La$_{3}$Pt$_{3}$Si$_{7}$ [Amm2, #38] | r2SCAN meta-GGA | average net Bader charge per La atom: 1.56 e | average net Bader charge per Pt atom: -1.91 e | average net Bader charge per Si atom: 0.15 e